Relaxed structures from a DFT study of H at the Σ5 (210)[001] symmetric tilt grain boundary in fcc Ag

They can include metastable forms and reference structures, such as a clean host or a free molecule. Learned potentials proposed many of the starting structures, and made any amorphous part.

A periodic cell (Ag116H), relaxed in r2SCAN with the first 14 atoms held:
117
Lattice="8.2101 0 0 0 9.1792 0 0 0 27.2499" pbc="T T T"
Ag 0.471 8.306 0.432
Ag 5.667 8.309 0.444
Ag 3.072 3.769 0.56
Ag 7.18 5.92 0.774
Ag 1.117 1.717 1.297
Ag 5.042 1.726 1.302
Ag 3.082 6.402 1.29
Ag 5.042 6.316 25.948
Ag 3.082 1.812 25.96
Ag 1.117 6.306 25.952
Ag 7.18 1.331 26.476
Ag 3.072 8.359 26.69
Ag 0.471 3.717 26.818
Ag 5.667 3.719 26.806
Ag 0.998 4.578 2.231
Ag 5.157 4.572 2.224
Ag 3.081 9.085 2.201
Ag 7.183 0.127 2.44
Ag 7.188 2.801 3.075
Ag 0.973 7.319 3.067
Ag 5.189 7.314 3.066
Ag 3.076 2.718 3.176
Ag 3.08 5.5 4.018
Ag 7.186 5.517 3.992
Ag 1.075 0.897 4.096
Ag 5.088 0.901 4.095
Ag 1.019 3.657 4.974
Ag 5.144 3.656 4.959
Ag 3.085 8.22 4.957
Ag 7.186 8.229 5.021
Ag 3.073 1.813 5.925
Ag 7.195 1.809 5.872
Ag 1.03 6.413 5.85
Ag 5.135 6.404 5.851
Ag 3.092 4.57 6.775
Ag 7.176 4.573 6.78
Ag 1.035 9.144 6.834
Ag 5.128 9.15 6.83
Ag 1.02 2.726 7.747
Ag 5.143 2.711 7.694
Ag 3.099 7.319 7.715
Ag 7.169 7.317 7.735
Ag 1.032 5.479 8.542
Ag 5.131 5.507 8.632
Ag 3.071 0.87 8.671
Ag 7.194 0.873 8.656
Ag 3.136 3.634 9.512
Ag 7.132 3.639 9.519
Ag 1.029 8.242 9.606
Ag 5.133 8.236 9.604
H 1.02 6.379 10.303
Ag 1.025 1.76 10.546
Ag 5.138 1.834 10.455
Ag 3.063 6.431 10.53
Ag 7.2 6.425 10.542
Ag 1.032 4.418 11.192
Ag 5.131 4.675 11.406
Ag 3.036 9.175 11.435
Ag 7.235 9.166 11.432
Ag 3.179 2.873 12.32
Ag 7.09 2.885 12.327
Ag 5.123 7.361 12.34
Ag 1.04 7.911 13.038
Ag 5.144 0.822 13.066
Ag 2.554 5.481 13.184
Ag 7.747 5.482 13.2
Ag 2.582 0.917 14.114
Ag 7.715 0.916 14.099
Ag 5.148 5.399 14.185
Ag 1.038 3.289 14.356
Ag 5.135 2.775 14.921
Ag 3.205 7.462 14.934
Ag 7.072 7.472 14.93
Ag 5.135 0.104 15.852
Ag 3.058 4.589 15.852
Ag 7.221 4.586 15.864
Ag 1.036 9.046 16.07
Ag 3.036 1.857 16.735
Ag 7.244 1.854 16.726
Ag 1.03 6.367 16.691
Ag 5.144 6.444 16.807
Ag 1.035 3.65 17.631
Ag 5.138 3.66 17.662
Ag 3.13 8.26 17.735
Ag 7.147 8.266 17.729
Ag 5.135 0.939 18.618
Ag 3.072 5.499 18.585
Ag 7.202 5.502 18.605
Ag 1.035 0.932 18.667
Ag 3.083 2.749 19.512
Ag 7.192 2.746 19.497
Ag 1.025 7.343 19.503
Ag 5.145 7.337 19.557
Ag 1.038 4.576 20.415
Ag 5.13 4.579 20.41
Ag 3.09 0.007 20.475
Ag 7.184 0.009 20.47
Ag 3.075 6.426 21.323
Ag 1.03 1.839 21.399
Ag 5.135 1.838 21.386
Ag 7.195 6.42 21.379
Ag 7.185 3.653 22.218
Ag 3.086 3.646 22.279
Ag 1.019 8.262 22.277
Ag 5.146 8.264 22.293
Ag 5.087 5.505 23.149
Ag 3.081 0.926 23.229
Ag 1.074 5.497 23.154
Ag 7.185 0.94 23.255
Ag 3.076 7.316 24.074
Ag 0.973 2.738 24.183
Ag 5.188 2.734 24.177
Ag 7.189 7.399 24.18
Ag 7.182 4.72 24.805
Ag 3.084 4.497 25.046
Ag 1 9.174 25.018
Ag 5.158 9.169 25.026

A periodic cell (Ag116H), relaxed in r2SCAN with the first 14 atoms held:
117
Lattice="8.2101 0 0 0 9.1792 0 0 0 27.2499" pbc="T T T"
Ag 0.471 8.306 0.432
Ag 5.667 8.309 0.444
Ag 3.072 3.769 0.56
Ag 7.18 5.92 0.774
Ag 1.117 1.717 1.297
Ag 5.042 1.726 1.302
Ag 3.082 6.402 1.29
Ag 5.042 6.316 25.948
Ag 3.082 1.812 25.96
Ag 1.117 6.306 25.952
Ag 7.18 1.331 26.476
Ag 3.072 8.359 26.69
Ag 0.471 3.717 26.818
Ag 5.667 3.719 26.806
Ag 0.997 4.582 2.23
Ag 5.153 4.581 2.222
Ag 3.079 9.087 2.204
Ag 7.179 0.125 2.447
Ag 7.183 2.807 3.062
Ag 0.968 7.325 3.065
Ag 5.181 7.323 3.074
Ag 3.071 2.725 3.174
Ag 3.074 5.512 4.017
Ag 7.178 5.525 3.992
Ag 1.067 0.904 4.096
Ag 5.081 0.91 4.101
Ag 1.007 3.667 4.971
Ag 5.139 3.669 4.952
Ag 3.075 8.231 4.97
Ag 7.175 8.234 5.037
Ag 1.019 6.424 5.844
Ag 3.061 1.828 5.923
Ag 7.182 1.823 5.866
Ag 5.123 6.42 5.864
Ag 3.077 4.588 6.763
Ag 7.167 4.596 6.776
Ag 1.016 9.154 6.836
Ag 5.119 9.157 6.839
Ag 1.008 2.747 7.74
Ag 5.125 2.741 7.69
Ag 3.068 7.33 7.734
Ag 7.167 7.32 7.776
Ag 3.056 0.887 8.647
Ag 7.177 0.901 8.642
Ag 1.019 5.517 8.563
Ag 5.111 5.52 8.636
Ag 3.108 3.659 9.505
Ag 7.124 3.663 9.495
Ag 1.003 8.216 9.621
Ag 5.121 8.228 9.605
Ag 5.12 1.847 10.431
Ag 1.005 1.769 10.516
Ag 3.003 6.44 10.524
Ag 7.21 6.465 10.604
Ag 1.045 4.465 11.162
Ag 3.035 0.018 11.376
Ag 7.201 0.001 11.402
Ag 5.052 4.67 11.426
H 7.182 4.625 11.499
Ag 3.114 2.819 12.305
Ag 7.085 2.852 12.363
Ag 5.026 7.385 12.362
Ag 1.049 7.82 12.833
Ag 5.135 0.851 13.051
Ag 2.624 5.424 13.168
Ag 7.902 5.41 13.327
Ag 2.563 0.817 14.065
Ag 7.741 0.848 14.06
Ag 5.216 5.423 14.198
Ag 1.083 3.184 14.513
Ag 5.166 2.785 14.92
Ag 3.178 7.419 14.94
Ag 7.132 7.45 14.94
Ag 5.145 0.079 15.816
Ag 3.101 4.603 15.86
Ag 7.231 4.575 15.912
Ag 1.046 9.044 16.081
Ag 3.048 1.849 16.687
Ag 7.257 1.832 16.709
Ag 1.047 6.358 16.712
Ag 5.16 6.448 16.821
Ag 1.059 3.637 17.641
Ag 5.146 3.648 17.668
Ag 3.143 8.256 17.731
Ag 7.156 8.261 17.734
Ag 5.141 0.931 18.599
Ag 3.087 5.496 18.597
Ag 7.213 5.498 18.626
Ag 1.051 0.928 18.67
Ag 3.097 2.738 19.508
Ag 7.199 2.738 19.488
Ag 1.036 7.341 19.507
Ag 5.153 7.335 19.567
Ag 1.048 4.57 20.42
Ag 5.137 4.573 20.418
Ag 3.099 0.001 20.475
Ag 7.19 0.007 20.47
Ag 3.081 6.423 21.328
Ag 1.038 1.836 21.396
Ag 5.144 1.832 21.38
Ag 7.202 6.418 21.388
Ag 7.192 3.648 22.216
Ag 3.091 3.641 22.281
Ag 1.024 8.261 22.278
Ag 5.153 8.263 22.298
Ag 3.086 0.925 23.227
Ag 1.08 5.496 23.157
Ag 5.09 5.503 23.152
Ag 7.189 0.937 23.255
Ag 3.079 7.316 24.076
Ag 0.976 2.736 24.183
Ag 5.191 2.732 24.176
Ag 7.192 7.399 24.189
Ag 7.184 4.719 24.803
Ag 3.086 4.496 25.047
Ag 1.002 9.174 25.019
Ag 5.159 9.171 25.028

A periodic cell (Ag116H), relaxed in r2SCAN with the first 14 atoms held:
117
Lattice="8.2101 0 0 0 9.1792 0 0 0 27.2499" pbc="T T T"
Ag 0.471 8.306 0.432
Ag 5.667 8.309 0.444
Ag 3.072 3.769 0.56
Ag 7.18 5.92 0.774
Ag 1.117 1.717 1.297
Ag 5.042 1.726 1.302
Ag 3.082 6.402 1.29
Ag 5.042 6.316 25.948
Ag 3.082 1.812 25.96
Ag 1.117 6.306 25.952
Ag 7.18 1.331 26.476
Ag 3.072 8.359 26.69
Ag 0.471 3.717 26.818
Ag 5.667 3.719 26.806
Ag 1.003 4.591 2.229
Ag 5.157 4.584 2.221
Ag 3.086 9.089 2.206
Ag 7.185 0.136 2.442
Ag 7.192 2.816 3.066
Ag 0.978 7.337 3.066
Ag 5.189 7.33 3.073
Ag 3.079 2.733 3.171
Ag 3.087 5.522 4.021
Ag 7.189 5.539 3.985
Ag 1.078 0.916 4.095
Ag 5.094 0.923 4.101
Ag 1.026 3.681 4.968
Ag 5.151 3.684 4.952
Ag 3.092 8.242 4.975
Ag 7.192 8.252 5.03
Ag 1.04 6.44 5.843
Ag 3.081 1.847 5.919
Ag 7.202 1.839 5.87
Ag 5.142 6.437 5.862
Ag 3.099 4.61 6.773
Ag 7.189 4.611 6.763
Ag 1.05 9.171 6.835
Ag 5.133 9.175 6.838
Ag 1.031 2.768 7.74
Ag 5.154 2.761 7.687
Ag 3.097 7.343 7.758
Ag 7.194 7.349 7.751
Ag 7.206 0.913 8.629
Ag 1.04 5.54 8.562
Ag 5.15 5.543 8.634
Ag 3.084 0.921 8.657
Ag 3.14 3.682 9.49
Ag 7.155 3.687 9.505
Ag 1.051 8.241 9.62
Ag 5.141 8.251 9.601
Ag 5.154 1.87 10.428
Ag 1.044 1.791 10.518
Ag 7.259 6.465 10.531
Ag 3.053 6.495 10.598
Ag 1.009 4.49 11.162
Ag 3.07 0.033 11.408
Ag 7.23 0.037 11.369
H 3.09 4.596 11.402
Ag 5.215 4.698 11.427
Ag 7.152 2.852 12.304
Ag 3.18 2.874 12.361
Ag 5.216 7.414 12.36
Ag 1.018 7.846 12.827
Ag 5.148 0.881 13.052
Ag 7.664 5.452 13.179
Ag 2.395 5.444 13.304
Ag 7.731 0.844 14.049
Ag 2.543 0.881 14.07
Ag 5.068 5.452 14.196
Ag 0.982 3.222 14.498
Ag 5.095 2.815 14.92
Ag 3.139 7.475 14.938
Ag 7.09 7.456 14.935
Ag 5.119 0.109 15.816
Ag 3.038 4.605 15.896
Ag 7.172 4.632 15.869
Ag 1.02 9.072 16.08
Ag 3.013 1.863 16.714
Ag 7.224 1.876 16.676
Ag 1.006 6.388 16.715
Ag 5.116 6.476 16.817
Ag 1.002 3.664 17.638
Ag 5.121 3.677 17.664
Ag 3.114 8.282 17.736
Ag 7.127 8.29 17.724
Ag 5.123 0.958 18.597
Ag 3.055 5.522 18.603
Ag 7.18 5.523 18.615
Ag 1.012 0.953 18.668
Ag 3.069 2.765 19.501
Ag 7.17 2.76 19.489
Ag 1.007 7.364 19.507
Ag 5.131 7.359 19.563
Ag 1.021 4.592 20.418
Ag 5.115 4.595 20.416
Ag 3.078 0.026 20.471
Ag 7.168 0.026 20.47
Ag 3.063 6.444 21.328
Ag 1.019 1.855 21.395
Ag 5.122 1.851 21.378
Ag 7.184 6.436 21.383
Ag 7.175 3.664 22.218
Ag 3.074 3.659 22.276
Ag 1.01 8.277 22.276
Ag 5.137 8.28 22.297
Ag 3.073 0.937 23.227
Ag 1.065 5.51 23.156
Ag 5.08 5.516 23.151
Ag 7.178 0.951 23.254
Ag 3.07 7.325 24.077
Ag 0.968 2.744 24.182
Ag 5.181 2.743 24.173
Ag 7.184 7.408 24.183
Ag 7.178 4.727 24.807
Ag 0.997 -0.001 25.019
Ag 5.153 -0.001 25.027
Ag 3.08 4.501 25.045

A periodic cell (Ag116H), relaxed in r2SCAN with the first 14 atoms held:
117
Lattice="8.2101 0 0 0 9.1792 0 0 0 27.2499" pbc="T T T"
Ag 0.471 8.306 0.432
Ag 5.667 8.309 0.444
Ag 3.072 3.769 0.56
Ag 7.18 5.92 0.774
Ag 1.117 1.717 1.297
Ag 5.042 1.726 1.302
Ag 3.082 6.402 1.29
Ag 5.042 6.316 25.948
Ag 3.082 1.812 25.96
Ag 1.117 6.306 25.952
Ag 7.18 1.331 26.476
Ag 3.072 8.359 26.69
Ag 0.471 3.717 26.818
Ag 5.667 3.719 26.806
Ag 0.999 4.589 2.228
Ag 5.155 4.583 2.221
Ag 3.082 9.088 2.204
Ag 7.182 0.132 2.444
Ag 7.188 2.813 3.066
Ag 0.973 7.33 3.066
Ag 5.186 7.327 3.074
Ag 3.075 2.729 3.173
Ag 3.08 5.52 4.022
Ag 7.183 5.534 3.991
Ag 1.073 0.911 4.095
Ag 5.086 0.917 4.098
Ag 1.016 3.679 4.963
Ag 5.145 3.681 4.951
Ag 3.082 8.238 4.972
Ag 7.183 8.245 5.034
Ag 1.029 6.434 5.847
Ag 3.072 1.841 5.919
Ag 7.191 1.834 5.864
Ag 5.132 6.431 5.868
Ag 3.088 4.601 6.772
Ag 7.176 4.606 6.774
Ag 1.032 9.167 6.838
Ag 5.125 9.169 6.834
Ag 1.018 2.768 7.722
Ag 5.139 2.756 7.687
Ag 3.08 7.339 7.746
Ag 7.183 7.336 7.763
Ag 3.075 0.913 8.647
Ag 7.187 0.916 8.63
Ag 1.029 5.532 8.569
Ag 5.129 5.531 8.646
Ag 3.125 3.679 9.514
Ag 7.139 3.685 9.516
Ag 1.029 8.235 9.622
Ag 5.132 8.246 9.587
Ag 5.136 1.863 10.434
Ag 1.025 1.796 10.478
Ag 3.028 6.447 10.555
Ag 7.235 6.443 10.564
Ag 1.029 4.487 11.155
Ag 3.06 0.016 11.38
Ag 7.212 0.011 11.367
Ag 5.128 4.687 11.417
Ag 3.166 2.86 12.296
Ag 7.096 2.874 12.298
Ag 5.128 7.38 12.331
Ag 1.034 7.798 12.789
Ag 5.147 0.835 13.049
Ag 2.533 5.427 13.205
Ag 7.754 5.429 13.218
H 1.055 1.8 13.47
Ag 2.593 0.864 14.093
Ag 7.715 0.862 14.063
Ag 5.14 5.416 14.175
Ag 1.03 3.28 14.595
Ag 5.122 2.785 14.921
Ag 3.166 7.455 14.916
Ag 7.096 7.468 14.91
Ag 5.129 0.104 15.808
Ag 3.094 4.625 15.889
Ag 7.171 4.621 15.896
Ag 1.03 9.045 16.09
Ag 3.038 1.861 16.738
Ag 7.227 1.858 16.719
Ag 1.023 6.361 16.685
Ag 5.136 6.467 16.808
Ag 1.028 3.66 17.631
Ag 5.131 3.668 17.683
Ag 3.132 8.269 17.722
Ag 7.133 8.275 17.716
Ag 5.13 0.942 18.61
Ag 3.067 5.52 18.605
Ag 7.196 5.523 18.623
Ag 1.029 0.948 18.669
Ag 3.079 2.761 19.515
Ag 7.185 2.758 19.499
Ag 1.02 7.358 19.493
Ag 5.14 7.352 19.56
Ag 1.033 4.585 20.416
Ag 5.125 4.591 20.422
Ag 3.083 0.017 20.47
Ag 7.181 0.02 20.466
Ag 3.069 6.44 21.328
Ag 5.131 1.847 21.383
Ag 1.026 1.851 21.398
Ag 7.194 6.434 21.385
Ag 7.181 3.662 22.224
Ag 3.081 3.657 22.283
Ag 1.016 8.271 22.277
Ag 5.143 8.276 22.292
Ag 3.078 0.934 23.226
Ag 1.071 5.506 23.156
Ag 5.085 5.514 23.153
Ag 7.183 0.947 23.254
Ag 3.075 7.323 24.076
Ag 0.971 2.743 24.182
Ag 5.185 2.74 24.176
Ag 7.187 7.407 24.183
Ag 7.18 4.728 24.809
Ag 3.083 4.499 25.049
Ag 0.999 9.176 25.018
Ag 5.156 9.175 25.026

A periodic cell (Ag116H), relaxed in r2SCAN with the first 14 atoms held:
117
Lattice="8.2101 0 0 0 9.1792 0 0 0 27.2499" pbc="T T T"
Ag 0.471 8.306 0.432
Ag 5.667 8.309 0.444
Ag 3.072 3.769 0.56
Ag 7.18 5.92 0.774
Ag 1.117 1.717 1.297
Ag 5.042 1.726 1.302
Ag 3.082 6.402 1.29
Ag 5.042 6.316 25.948
Ag 3.082 1.812 25.96
Ag 1.117 6.306 25.952
Ag 7.18 1.331 26.476
Ag 3.072 8.359 26.69
Ag 0.471 3.717 26.818
Ag 5.667 3.719 26.806
Ag 1.002 4.588 2.23
Ag 5.158 4.582 2.223
Ag 3.085 9.089 2.205
Ag 7.184 0.134 2.441
Ag 7.192 2.814 3.066
Ag 0.977 7.332 3.068
Ag 5.19 7.326 3.074
Ag 3.08 2.731 3.172
Ag 3.085 5.52 4.02
Ag 7.188 5.535 3.993
Ag 1.077 0.915 4.091
Ag 5.092 0.919 4.098
Ag 1.024 3.679 4.971
Ag 5.151 3.683 4.955
Ag 3.088 8.239 4.968
Ag 7.189 8.249 5.029
Ag 3.08 1.843 5.916
Ag 7.2 1.837 5.864
Ag 1.036 6.434 5.851
Ag 5.14 6.433 5.869
Ag 3.096 4.606 6.776
Ag 7.189 4.605 6.775
Ag 1.044 9.171 6.83
Ag 5.133 9.172 6.833
Ag 1.031 2.763 7.74
Ag 5.143 2.758 7.687
Ag 3.093 7.344 7.742
Ag 7.194 7.345 7.752
Ag 3.08 0.92 8.648
Ag 7.2 0.921 8.621
Ag 1.043 5.529 8.578
Ag 5.148 5.533 8.642
Ag 3.133 3.685 9.524
Ag 7.149 3.672 9.512
Ag 1.053 8.245 9.611
Ag 5.137 8.253 9.589
Ag 5.133 1.872 10.435
Ag 1.052 1.781 10.529
Ag 3.066 6.437 10.534
Ag 7.274 6.453 10.518
Ag 1.027 4.463 11.167
Ag 7.208 0.059 11.347
Ag 3.087 0.028 11.386
Ag 5.155 4.685 11.414
Ag 3.165 2.889 12.334
Ag 7.118 2.856 12.304
Ag 5.287 7.378 12.335
Ag 0.944 7.877 12.749
Ag 5.14 0.849 13.058
Ag 2.476 5.434 13.22
Ag 7.665 5.45 13.16
H 2.681 7.315 13.164
Ag 2.542 0.895 14.089
Ag 7.728 0.858 14.057
Ag 5.091 5.409 14.193
Ag 0.998 3.263 14.394
Ag 5.099 2.78 14.93
Ag 7.086 7.45 14.929
Ag 3.129 7.454 15.001
Ag 5.117 0.091 15.828
Ag 3.028 4.575 15.884
Ag 7.196 4.605 15.855
Ag 1.003 9.07 16.097
Ag 3.014 1.84 16.729
Ag 7.217 1.858 16.694
Ag 0.997 6.374 16.728
Ag 5.119 6.451 16.81
Ag 1.003 3.642 17.637
Ag 5.121 3.66 17.663
Ag 3.111 8.261 17.74
Ag 7.12 8.269 17.733
Ag 5.121 0.941 18.612
Ag 3.053 5.502 18.599
Ag 7.175 5.503 18.61
Ag 1.01 0.94 18.684
Ag 3.07 2.749 19.505
Ag 7.169 2.746 19.496
Ag 1.004 7.349 19.515
Ag 5.128 7.34 19.565
Ag 1.019 4.578 20.415
Ag 5.113 4.581 20.414
Ag 3.077 0.01 20.473
Ag 7.167 0.013 20.478
Ag 3.062 6.431 21.328
Ag 1.018 1.845 21.405
Ag 5.12 1.841 21.385
Ag 7.181 6.422 21.386
Ag 7.173 3.655 22.219
Ag 3.073 3.648 22.277
Ag 1.008 8.266 22.283
Ag 5.135 8.268 22.299
Ag 3.073 0.928 23.228
Ag 1.066 5.5 23.155
Ag 5.077 5.506 23.151
Ag 7.177 0.943 23.257
Ag 3.071 7.319 24.076
Ag 0.966 2.741 24.185
Ag 5.18 2.739 24.176
Ag 7.183 7.403 24.185
Ag 7.178 4.724 24.806
Ag 3.079 4.497 25.047
Ag 0.996 9.175 25.021
Ag 5.154 9.175 25.029

A periodic cell (Ag116H), relaxed in r2SCAN with the first 14 atoms held:
117
Lattice="8.2101 0 0 0 9.1792 0 0 0 27.2499" pbc="T T T"
Ag 0.471 8.306 0.432
Ag 5.667 8.309 0.444
Ag 3.072 3.769 0.56
Ag 7.18 5.92 0.774
Ag 1.117 1.717 1.297
Ag 5.042 1.726 1.302
Ag 3.082 6.402 1.29
Ag 5.042 6.316 25.948
Ag 3.082 1.812 25.96
Ag 1.117 6.306 25.952
Ag 7.18 1.331 26.476
Ag 3.072 8.359 26.69
Ag 0.471 3.717 26.818
Ag 5.667 3.719 26.806
Ag 1.001 4.588 2.23
Ag 5.158 4.583 2.223
Ag 3.083 9.088 2.206
Ag 7.184 0.131 2.444
Ag 7.191 2.812 3.067
Ag 0.978 7.331 3.069
Ag 5.189 7.326 3.078
Ag 3.078 2.729 3.173
Ag 3.085 5.519 4.021
Ag 7.187 5.534 3.993
Ag 1.076 0.911 4.095
Ag 5.092 0.917 4.098
Ag 1.021 3.678 4.968
Ag 5.149 3.679 4.951
Ag 3.09 8.236 4.974
Ag 7.187 8.245 5.034
Ag 1.036 6.432 5.85
Ag 3.078 1.839 5.92
Ag 7.198 1.833 5.868
Ag 5.139 6.428 5.877
Ag 3.096 4.6 6.772
Ag 7.185 4.604 6.774
Ag 1.044 9.162 6.832
Ag 5.134 9.171 6.84
Ag 1.029 2.759 7.734
Ag 5.146 2.751 7.684
Ag 3.09 7.335 7.751
Ag 7.191 7.337 7.761
Ag 7.214 0.911 8.635
Ag 1.042 5.527 8.573
Ag 3.075 0.906 8.652
Ag 5.135 5.526 8.662
Ag 3.133 3.678 9.51
Ag 7.15 3.675 9.5
Ag 1.042 8.226 9.623
Ag 5.134 8.245 9.587
Ag 5.143 1.846 10.424
Ag 1.068 1.787 10.529
Ag 7.246 6.442 10.539
Ag 3.042 6.43 10.577
Ag 1.029 4.479 11.16
Ag 3.063 0.001 11.393
Ag 7.221 0.025 11.365
Ag 5.182 4.658 11.416
Ag 7.188 2.827 12.27
Ag 3.144 2.882 12.309
Ag 5.173 7.377 12.311
Ag 1.004 7.864 12.84
Ag 5.131 0.817 13.058
H 4.722 3.812 13.165
Ag 2.429 5.479 13.244
Ag 7.709 5.453 13.186
Ag 2.513 0.876 14.05
Ag 7.71 0.856 14.062
Ag 5.085 5.459 14.201
Ag 0.987 3.244 14.455
Ag 5.102 2.801 14.899
Ag 3.143 7.48 14.943
Ag 7.068 7.456 14.929
Ag 5.111 0.123 15.828
Ag 3.014 4.627 15.896
Ag 7.185 4.634 15.876
Ag 1.01 9.068 16.076
Ag 3.001 1.872 16.688
Ag 7.213 1.88 16.68
Ag 0.999 6.399 16.726
Ag 5.109 6.479 16.809
Ag 1 3.663 17.639
Ag 5.109 3.678 17.644
Ag 3.105 8.289 17.741
Ag 7.119 8.293 17.727
Ag 5.112 0.961 18.601
Ag 3.051 5.525 18.608
Ag 7.172 5.524 18.616
Ag 1.008 0.956 18.662
Ag 3.064 2.764 19.497
Ag 7.162 2.762 19.484
Ag 1.001 7.366 19.512
Ag 5.126 7.359 19.559
Ag 1.017 4.591 20.416
Ag 5.109 4.595 20.406
Ag 3.071 0.028 20.475
Ag 7.164 0.03 20.468
Ag 3.059 6.445 21.332
Ag 1.014 1.856 21.392
Ag 5.118 1.854 21.378
Ag 7.178 6.438 21.386
Ag 7.17 3.665 22.215
Ag 3.07 3.658 22.275
Ag 1.005 8.277 22.278
Ag 5.134 8.28 22.294
Ag 5.078 5.513 23.148
Ag 3.071 0.938 23.227
Ag 1.063 5.508 23.154
Ag 7.175 0.949 23.253
Ag 3.069 7.325 24.077
Ag 0.966 2.745 24.181
Ag 5.179 2.743 24.173
Ag 7.182 7.408 24.186
Ag 7.177 4.726 24.805
Ag 0.996 0.001 25.019
Ag 3.078 4.5 25.045
Ag 5.152 9.178 25.027

A periodic cell (Ag116H), relaxed in r2SCAN with the first 14 atoms held:
117
Lattice="8.2101 0 0 0 9.1792 0 0 0 27.2499" pbc="T T T"
Ag 0.471 8.306 0.432
Ag 5.667 8.309 0.444
Ag 3.072 3.769 0.56
Ag 7.18 5.92 0.774
Ag 1.117 1.717 1.297
Ag 5.042 1.726 1.302
Ag 3.082 6.402 1.29
Ag 5.042 6.316 25.948
Ag 3.082 1.812 25.96
Ag 1.117 6.306 25.952
Ag 7.18 1.331 26.476
Ag 3.072 8.359 26.69
Ag 0.471 3.717 26.818
Ag 5.667 3.719 26.806
Ag 0.999 4.588 2.23
Ag 5.154 4.584 2.224
Ag 3.081 9.089 2.203
Ag 7.182 0.132 2.444
Ag 7.187 2.813 3.068
Ag 0.973 7.331 3.069
Ag 5.185 7.328 3.077
Ag 3.074 2.732 3.173
Ag 3.078 5.52 4.024
Ag 7.183 5.535 3.993
Ag 1.072 0.914 4.093
Ag 5.086 0.919 4.095
Ag 1.014 3.68 4.971
Ag 5.145 3.682 4.953
Ag 3.08 8.24 4.969
Ag 7.18 8.245 5.033
Ag 3.071 1.845 5.917
Ag 7.192 1.834 5.87
Ag 1.025 6.434 5.854
Ag 5.129 6.433 5.872
Ag 3.086 4.602 6.773
Ag 7.178 4.607 6.78
Ag 1.03 9.169 6.831
Ag 5.125 9.174 6.831
Ag 1.016 2.76 7.738
Ag 5.141 2.758 7.686
Ag 3.074 7.345 7.742
Ag 7.18 7.337 7.764
Ag 3.068 0.922 8.642
Ag 7.189 0.914 8.643
Ag 1.029 5.525 8.581
Ag 5.124 5.532 8.646
Ag 3.114 3.672 9.512
Ag 7.143 3.686 9.524
Ag 1.023 8.244 9.611
Ag 5.129 8.255 9.579
Ag 5.148 1.885 10.433
Ag 0.998 1.796 10.542
Ag 3.02 6.464 10.53
Ag 7.238 6.413 10.562
Ag 1.044 4.476 11.18
Ag 3.064 0.065 11.359
Ag 5.109 4.694 11.409
Ag 7.229 9.165 11.36
Ag 3.172 2.839 12.314
Ag 7.094 2.936 12.346
Ag 5.051 7.373 12.326
Ag 1.14 7.819 12.781
Ag 5.161 0.857 13.064
H 6.524 8.642 13.129
Ag 2.618 5.433 13.168
Ag 7.846 5.468 13.258
Ag 7.84 0.881 14
Ag 2.587 0.853 14.08
Ag 5.201 5.417 14.181
Ag 1.07 3.241 14.451
Ag 5.102 2.79 14.932
Ag 3.158 7.433 14.943
Ag 7.126 7.489 14.947
Ag 5.099 0.1 15.863
Ag 3.076 4.628 15.865
Ag 7.218 4.598 15.882
Ag 1.048 9.072 16.088
Ag 3.025 1.875 16.72
Ag 7.244 1.852 16.66
Ag 1.019 6.385 16.704
Ag 5.152 6.464 16.803
Ag 1.031 3.66 17.632
Ag 5.141 3.67 17.662
Ag 3.128 8.265 17.746
Ag 7.143 8.29 17.728
Ag 5.135 0.954 18.615
Ag 3.073 5.514 18.59
Ag 7.2 5.516 18.616
Ag 1.031 0.947 18.674
Ag 3.084 2.76 19.507
Ag 7.19 2.753 19.479
Ag 1.02 7.357 19.507
Ag 5.146 7.348 19.562
Ag 1.037 4.586 20.413
Ag 5.129 4.588 20.411
Ag 3.091 0.018 20.478
Ag 7.181 0.022 20.471
Ag 3.074 6.436 21.326
Ag 5.134 1.849 21.385
Ag 1.03 1.852 21.398
Ag 7.195 6.431 21.385
Ag 7.185 3.66 22.213
Ag 3.084 3.654 22.277
Ag 1.018 8.272 22.279
Ag 5.146 8.273 22.297
Ag 5.087 5.511 23.149
Ag 3.081 0.933 23.227
Ag 1.073 5.504 23.154
Ag 7.185 0.946 23.254
Ag 3.076 7.321 24.076
Ag 0.973 2.743 24.183
Ag 5.187 2.741 24.175
Ag 7.189 7.405 24.187
Ag 7.181 4.723 24.804
Ag 3.084 4.5 25.046
Ag 1 9.178 25.02
Ag 5.156 9.176 25.028
